Simulation summary

Measurements on bulk CoPt (phase not stated) find a band gap of 0 eV (metallic, no gap). Within GGA-PBEsol, the (1 1 0) surface plane of L10 CoPt (11.4 Å thick) is found to have a calculated E_gap of 0.00 eV.

Within r2SCAN+rVV10, TiGe3O8 (space group Imm2) (remark: doubtful: it includes the strain energy of another functional's geometry) is found to have an E_f of -2.05 eV/atom.

Within GGA-PBEsol, Cu substituting for Ni in PdNiGeSi (space group Pmm2) (25% Cu) (remark: doubtful) is found to have a unit-cell edge length b of 3.296 Å.

The (001) surface of YP (space group Fm-3m) (14.0 Å film) was studied in rev-vdW-DF2, where its vacuum work function equals 4.41 eV.

Within r²SCAN, the (0 0 1) surface plane of orthorhombic NiAl2 (space group Immm) (4.0 Å thick) is found to have a vacuum work function of 4.18 eV.

Within r²SCAN, hexagonal CaMg9Co2 (space group P6/mmm) is found to have a density of states within about 0.4 eV of the Fermi energy of 0.686 states/eV per atom.

A neutral In monovacancy in hexagonal InGaTe2 (space group P-6m2) (32-atom supercell, referenced to the pure elements) was studied in MACE-MPA-0+D3(BJ) (machine-learned potential), where its E_f equals 1.61 eV.

Within GGA-PBE, the (0 0 1) surface plane of galena (PbS) (11.8 Å thick) is found to have a γ_surf of 0.15 J/m².

Within GGA-PBEsol, F on the H site in tetragonal MoH (space group P4_2/mmc) (dopant: F, 12.5%) is found to have a density of states within about 0.4 eV of the Fermi energy of 0.470 states/eV per atom.

Within GGA-PBE, the (11-20) surface plane of hexagonal Cs6O2ICl (space group P-6m2) (12.2 Å thick) is found to have a valence band maximum below the vacuum level of 2.23 eV.

Pb3SnTe3S (space group P4/mmm) was studied in GGA-PBE, where its cell volume per atom equals 33.1 Å3/atom.

Experimentally, MgO (rocksalt, Fm-3m) has an electron affinity of 0.85 eV (300 K). Within GGA-PBEsol, the (11-20) surface plane of B4 MgO (8.3 Å thick) is found to have a CBM depth below vacuum of 2.58 eV.

In on the Sn site in monoclinic Ni3Cd2Sn2 (space group C2/m) (dopant: In, 25%) was studied in GGA-PBE, where its density of states within about 0.4 eV of the Fermi energy equals 0.635 states/eV per atom.

In the lab, ZrN (Fm-3m) shows a work function of 3.9 eV. The (10-10) surface plane of hexagonal ZrN (space group P6_3/mmc) (5.5 Å thick) was studied in WC, where its vacuum work function equals 3.47 eV.

B on the C site (next to 6 Ta) in trigonal Ta2TiC3 (space group P-3m1) (1 out of 12) was studied in GGA-PBEsol, where its substitution energy E_sub equals 0.13 eV.

The (11-20) surface plane of rhombohedral Ga2NP (space group R3m) (7.0 Å thick) was studied in MS2, where its valence band maximum below the vacuum level equals 5.51 eV.

Within PET-OMat-S (machine-learned potential), Cd4S3Te (space group Pmm2) is found to have a Hill-averaged shear modulus G_H of 16.17 GPa, an E_Hill of 43.53 GPa, a frequency of the highest optical mode at Γ in the computed cell of 265.5 cm^-1, a Hill-averaged Poisson ratio of 0.346, a polycrystalline P-wave velocity of 3.736 km/s and a shear sound speed (polycrystalline) of 1.814 km/s.

As measured, Au (Fm-3m) has a mean surface energy of 1.41 J/m² (at melting point, in vacuum, zero creep). Within EAM (force field), the (1 1 0) surface plane of fcc Au (4.3 Å thick) is found to have a γ_surf of 0.96 J/m².

The (001) surface of gamma-SnF2 (space group P41212) (12.4 Å film) was studied in MS2 (remark: doubtful: it includes the strain energy of another functional's geometry), where its γ_surf equals 0.09 J/m².

Within GGA-PBE, a neutral Al interstitial in Al3AsSb2 (space group P-4m2) (24-atom cell) (remark: doubtful) is found to have a cell spin magnetic moment of 0.145 μB and a highest spin moment of any atom of 0.006 μB.

Within GGA-PBE, a neutral Cd monovacancy in trigonal BaCdAlSi2 (space group P3m1) (30-atom host supercell) is found to have a density of states within about 0.4 eV of the Fermi energy of 0.353 states/eV per atom.

Within r²SCAN, a neutral Si monovacancy (site 2 of 2) in tetragonal HfZrSi2O8 (space group I-4m2) (48-atom host supercell) is found to have a cell spin magnetic moment of 4 μB and a highest spin moment of any atom of 0.823 μB.

Experimentally, undoped Si3N4 (amorphous) has a band gap of 5.0 eV (stoichiometric). C on the N site (site 1 of 2) in β-Si3N4 (1 out of 16) was studied in HSE06@PBE, where its calculated max. energy gap near E_F equals 3.193 eV, its calculated ε(lowest unoccupied) − ε(highest occupied) equals 1.893 eV, its cell spin magnetic moment equals 1 μB and its highest spin moment of any atom equals 0.225 μB.

A 2D slab of rhombohedral GeSb2Te4 (space group R3m) (layer number N = 1) was studied in HSE03 (remark: doubtful: the step to a band edge, which was taken from another method's bands, may not hold here), where its calculated lowest direct bandgap equals 0.649 eV.